When Sc2MnPd9 (P4/mmm) is calculated with r2SCAN meta-GGA, the d ln μ/d ln V of the magnetic moment μ is 0.15 and the K is 158 GPa. We ran r2SCAN meta-GGA on Zr3Mo (Imm2) and found that its mean interband ε″ (800–2500 nm) is 50. We ran r2SCAN meta-GGA on monoclinic Ag2 In3 La1 (C2/m) and found that its volume-normalized absorption cross section of a small nanosphere in water (400–700 nm) is 15 μm²/μm³ and its volume-normalized absorption cross section of a small nanosphere in water (700–1350 nm) is 3.9 μm²/μm³. When Sr3Co2O4Cl2 (I4/mmm) is calculated with r2SCAN+U, the bandgap pressure coefficient α_P is -8.1 meV/GPa, the calculated band gap volume deformation potential is 0.52 eV, the calculated direct-gap volume deformation potential a_V is 1.10 eV, the d ln μ/d ln V of the magnetic moment μ is 0.06 and the K is 64.0 GPa.